Simulation summary

We ran HSE06 hybrid DFT on an O vacancy in the near-interface region of SiO$_2$ on polar-face Al$_{0.25}$Ga$_{0.75}$N (interface 1, a-SiO$_2$ on the metal face of Al$_{0.25}$Ga$_{0.75}$N(0001), 5.6 Å into the SiO$_2$, site coordinated by 2 Si) (remark: one site in one model; not converged with the cell's size; this method missed its lab check) and found that its transition level above valence band of Al0.25Ga0.75N (+2/+1) is 2.79 eV, its transition level below conduction band of Al0.25Ga0.75N (+2/+1) is 0.93 eV, its transition level above valence band of amorphous SiO2 (+2/+1) is 3.81 eV, its transition level below conduction band of amorphous SiO2 (+2/+1) is 3.66 eV, its transition level above valence band of Al0.25Ga0.75N (+1/0) is 2.84 eV and its transition level below conduction band of Al0.25Ga0.75N (+1/0) is 0.88 eV.